DFT-PBEsol run on fluorite-type NiSi2(110), slab thickness = 7.6 Å finished: mean nearest-neighbour distance = 2.309 Å, film thickness (nucleus to nucleus) = 5.696 Å, minimum distance between any two atoms = 2.269 Å